r2SCAN meta-GGA predicts that the vacancy-C pair (V$_{O}$–C$_{O}$) in beta-Ga$_2$O$_3$ (lowest-energy configuration for each charge state) (remark: not checked against measurements) has a lowest eigenvalue of the elastic dipole tensor in charge state 0 (positive for lattice expansion) of 9.8 eV, a second-largest principal component of the elastic dipole tensor for charge state 0 (positive if the defect expands the lattice) of 9.8 eV and a largest eigenvalue of the defect force-dipole tensor at charge 0 (positive when the defect expands the lattice) of 13.2 eV.
rev-vdW-DF2 predicts that Cp-covered Al-terminated Al$_3$Ta(110) (periodic surface cell of 1.4 square nanometres) has a surface work function at 0.7 adsorbates/nm² of 4.04 eV, an adsorbate Bader charge, averaged over the adlayer, at 0.7 adsorbates/nm² of -0.76 e, a surface work function at 1.4 adsorbates/nm² of 4.11 eV, an adsorbate Bader charge, averaged over the adlayer, at 1.4 adsorbates/nm² of -0.76 e, a surface work function at 2.2 adsorbates/nm² of 4.20 eV and an adsorbate Bader charge, averaged over the adlayer, at 2.2 adsorbates/nm² of -0.76 e.
HSE06-D3(BJ)//r²SCAN+rVV10 with a ωB97M-V cluster correction gives the etch step (*Si)3Si• + BCl3(g) → (*Si)3SiCl + BCl2(g) (the dangling bond taking Cl from BCl3) on Si(111) with every top Si atom bearing a single F (in-plane supercell area: 1.15 nm2) (remark: not checked against measurements) a pre-reaction adsorption energy, negative for a bound state of -0.31 eV, a reaction energy from the separated reactants to the separated products of 0.96 eV, a reaction energy to the adsorbed products, referenced to the separated reactants, excluding desorption of 0.75 eV and a product desorption energy of 0.20 eV.
rev-vdW-DF2//r²SCAN+rVV10 predicts that the etch step *MoBr + *Br → MoBr2(g) (the Mo is an adatom, and takes Br from the terrace) on (110) surface of molybdenum carrying 3.6 Br per nm² on the terrace (in-plane supercell area: 1.12 nm2) (remark: not checked against measurements; the open-shell product is less sure) has an overall barrier height with desorption, max(E$_j$ − E$_i$) for state j after state i of 6.28 eV.
scalar-relativistic r²SCAN gives the Ca–Co pair (neutral atoms, isolated) (lowest state found, referenced to the free atoms) (remark: not checked against measurements) an interaction potential at an internuclear distance of 0.5 Å of 1018.7 eV, an interaction potential at an internuclear distance of 0.6 Å of 534.3 eV and an interaction potential at an internuclear distance of 0.7 Å of 287.1 eV.
r²SCAN + Landauer transport gives the asymmetric Σ9 [1$\bar{1}$0] (771)//($\bar{5}$$\bar{5}$7) tilt boundary in face-centered cubic gold (remark: this method missed its lab check; a lower structure may exist; may depend on the cell's size) a resistance-area product of 0.344 fΩ m², a mean probability of electron backscattering into the (771) grain for incidence from that grain of 25.3 %, a mean probability of electron backscattering into the ($\bar{5}$$\bar{5}$7) grain for incidence from that grain of 20.9 % and a Landauer conductance per unit area of 0.6728 ×10¹⁵ S/m².
r2SCAN meta-GGA gives the γ-line for a rigid shift of 1/3[$\bar{1}$2$\bar{1}$0] on the (10$\bar{1}$0) plane of ZnO (#186) (interplanar spacing 1.87 Å at the slip plane, free-hole concentration 10×10²⁰ cm⁻³) (remark: not checked against measurements) an unstable stacking energy, atoms relaxed only perpendicular to the fault plane of 1154 mJ/m², a u$_{max}$/u$_{slip}$ on the γ-line, with relaxation only perpendicular to the slip plane of 0.5 and a τ$_{max}$ (relaxed only along the normal) of 12.08 GPa.
PBE0-D3(BJ)//ωB97X-D3(BJ) predicts that dissociative electron ionisation of an isolated V(NH$_2$)$_2$ molecule into V(NH$_2$)⁺, neutral NH$_2$ and 2 outgoing electrons (remark: not checked against measurements) has a 0 K thermochemical threshold energy of 10.22 eV.
ωB97X-D3(BJ) predicts that gaseous Hf(OH)3 (name: trihydroxohafnium) has a q$_{Hirshfeld}$(Hf) of 0.67 e, a Hirshfeld partial charge of each hydroxide ligand of -0.22 e, an unpaired spin population on hafnium from Hirshfeld analysis of 0.95 and a Hirshfeld spin density on each hydroxide ligand of 0.02.
r2SCAN meta-GGA gives a Zn atom (neighbours O at 1.96, 2.00 and 2.03 Å; H at 1.57 Å; nearest metal Zn at 2.72 Å; 1.57 Å from the defect) at an O vacancy holding one H (charge +1; as H on metal; the missing O was bonded to 1 In, 1 Ga and 2 Zn; nearest metals Ga at 2.0 Å, Zn at 2.2 Å, Zn at 2.4 Å, In at 3.0 Å and Ga at 3.1 Å) in a-InGaZnO$_4$ (remark: not checked against measurements; a learned potential made the glass; without the cell's charged background, about 0.2 eV higher per unit of positive charge; with the core hole its sign may differ) an initial-state zinc 1s core-electron binding energy minus its mean value in the film without defects of 0.47 eV and an initial-state chemical shift of the Zn 1s XPS binding energy from the same atom's defect-free value of 0.02 eV.
transition-state theory on optB88-vdW//r²SCAN+rVV10 predicts that the reaction ZnEt2 → ZnEt* + Et* (ZnEt2 = diethylzinc) on amorphous Al$_2$O$_3$ film surface with an areal OH density of 7.2/nm² (lateral cell area 1.11 nm², under 10 Pa of gas) (remark: r2SCAN+rVV10 missed its lab check on sticking probabilities; a higher saddle may lie on the way; a lower path may exist; one patch of a glass that a learned potential made; other bonds change too; the slab has a lower form; with estimated vibrations) has a base-10 logarithm of the unimolecular rate constant from the adsorbed state in s⁻¹ at 250 °C of -0.8.
r²SCAN+rVV10 predicts that a lone Mo adatom on the Au-alloyed W(110) surface, with Au in 25% of top-layer sites (remark: not checked against measurements; the added element's arrangement is assumed) has a minimum activation energy for surface diffusion by hopping of 1.634 eV and an exchange-mechanism migration barrier of the adatom at the surface of 0.976 eV.